tetragonal SrRh$_2$B$_2$ (#139) by PBEsol => phonon-limited resistivity along the most conductive direction at room temperature 18.25 μΩ cm, resistivity anisotropy ρ$_{max}$/ρ$_{min}$ 2.42, phonon-limited electrical resistivity at 77 K from the Ziman formula 2.40 μΩ cm, temperature coefficient of the phonon-limited resistivity at room temperature 0.43 % per K, Drude scattering time τ at room temperature 34.8 fs, unscreened plasma energy ħω_p calculated with the PBEsol functional 2.49 eV
cubic LiRhIn$_2$ (#225) by PBEsol => phonon-limited resistivity along the most conductive direction at room temperature 8.50 μΩ cm, resistivity anisotropy ρ$_{max}$/ρ$_{min}$ 1.00, phonon-limited electrical resistivity at 77 K from the Ziman formula 1.63 μΩ cm, temperature coefficient of the phonon-limited resistivity at room temperature 0.353 % per K, Drude scattering time τ at room temperature 11.7 fs, unscreened plasma energy ħω_p calculated with the PBEsol functional 7.03 eV
hexagonal Zr$_5$Pb$_3$O (#193) by PBEsol => phonon-limited resistivity along the most conductive direction at room temperature 28.42 μΩ cm, resistivity anisotropy ρ$_{max}$/ρ$_{min}$ 5.29, phonon-limited electrical resistivity at 77 K from the Ziman formula 10.19 μΩ cm, temperature coefficient of the phonon-limited resistivity at room temperature 0.362 % per K, Drude scattering time τ at room temperature 9.8 fs, unscreened plasma energy ħω_p calculated with the PBEsol functional 2.83 eV
hexagonal HfZr (#187) by PBEsol => phonon-limited resistivity along the most conductive direction at room temperature 43.84 μΩ cm, resistivity anisotropy ρ$_{max}$/ρ$_{min}$ 1.11, phonon-limited electrical resistivity at 77 K from the Ziman formula 8.70 μΩ cm, temperature coefficient of the phonon-limited resistivity at room temperature 0.35 % per K, Drude scattering time τ at room temperature 7.1 fs, unscreened plasma energy ħω_p calculated with the PBEsol functional 3.89 eV